Computed values

Ca3Hg2Ga in P4/mmm by HSE → calculated bandgap 0.00 eV
In₃GaSe₃S in Cm, at a pressure of 4 GPa by PBEsol+D3(BJ) → calculated bandgap 0.72 eV
CdIn₂SnO₆ in R3, uniaxial strain ∥ [11̄00]: +3%, transverse dimensions constant by GGA-PBEsol → calculated bandgap 0.71 eV
NiAuTe in P4/nmm by HISS → calculated bandgap 0.00 eV